Within r2SCAN+rVV10, a ScAs(100)/NiB(010) junction is found to have an interface separation energy of 1.59 J/m^2, a minimum atom–atom distance between film and substrate of 2.36 angstrom and a contact potential difference (CPD) of -0.835 eV.
Within r2SCAN+rVV10, a Ni(111)/RbNdO₂(0001) junction (remark: this method failed a lab check: work of separation) is found to have an interface separation energy of 0.456 J/m^2.
Fm-3m LiCl(100) on Fd-3m Si(100) was studied in r2SCAN+rVV10, where its interface separation energy equals 0.299 J/m^2, its minimum atom–atom distance between film and substrate equals 2.32 angstrom and its interface dipole equals -1.14 eV.
a cubic NbN(100)/LiPb(101̄1) junction was studied in r2SCAN+rVV10, where its interface separation energy equals 1.24 J/m^2, its minimum atom–atom distance between film and substrate equals 1.89 angstrom and its contact potential difference (CPD) equals 0.0805 eV.
Within r2SCAN+rVV10, a Mo₂C(010)/SrSb₂O₆(101̄1) junction (remark: this method failed a lab check: work of separation) is found to have an interface separation energy of 2.77 J/m^2.
Within r2SCAN+rVV10, a RuSb₂(010)/CuInSe₂(101) junction is found to have an interface separation energy of 0.723 J/m^2, a minimum atom–atom distance between film and substrate of 2.54 angstrom and an interface dipole of -0.0907 eV.
a NaTlO₂(101̄4)/SnO₂(110) junction, lattice match 2 was studied in r2SCAN+rVV10, where its interface separation energy equals 1.15 J/m^2, its minimum atom–atom distance between film and substrate equals 2.08 angstrom and its interface dipole equals -2.62 eV.
a LiZnN(110)/rhombohedral BaTiO₃(112̄0) junction, lattice match 2 was studied in r2SCAN+rVV10, where its interface separation energy equals 1.24 J/m^2, its minimum atom–atom distance between film and substrate equals 1.82 angstrom and its interface dipole equals 0.504 eV.
an A15 W(110)/Y₅Si₃(101̄0) junction was studied in r2SCAN+rVV10, where its interface separation energy equals 3.92 J/m^2, its minimum atom–atom distance between film and substrate equals 2.52 angstrom and its contact potential difference (CPD) equals 1.06 eV.
a Zn₂SnO₄(101) [spinel (111)]/InS(101) junction was studied in r2SCAN+rVV10, where its interface separation energy equals 1.47 J/m^2, its minimum atom–atom distance between film and substrate equals 2.26 angstrom and its interface dipole equals -0.601 eV.
Within r2SCAN+rVV10, P6/mmm TiB2(0001) on P63/mmc Ru(0001), fit 2 is found to have an interface separation energy of 5.79 J/m^2, a minimum atom–atom distance between film and substrate of 2.40 angstrom and a contact potential difference (CPD) of -0.279 eV.
Within r2SCAN+rVV10, a CdSnP₂(110)/Rb₂S₅(001) junction is found to have an interface separation energy of 0.360 J/m^2, a minimum atom–atom distance between film and substrate of 2.62 angstrom and an interface dipole of 1.38 eV.